crystal & space group & theory & remark & result \\
\hline
ordered Tl$_{2}$Cd$_{0.5}$Hg$_{0.5}$SiSe$_{4}$ & P$\bar{4}$2m, no. 111 & MVS & - & hole effective mass (harmonic mean over directions) 0.632 m_0; median energy of optical excitations 5.031 eV \\
CuMg$_{4}$S$_{5}$ & Immm, no. 71 & MACE-MPA-0 (machine-learned potential) & without LO-TO splitting & highest optical phonon frequency at Γ 318 cm⁻¹ \\